Within DFT (r2SCAN), LaMg<sub>9</sub>Al<sub>3</sub> in C2/m is found to have an elastic stiffness C11 of 94.3 GPa, an elastic stiffness C12 of 25.4 GPa, an elastic stiffness C13 of 25.5 GPa, an elastic stiffness C22 of 93.4 GPa, an elastic stiffness C23 of 30.1 GPa and an elastic stiffness C33 of 92.8 GPa.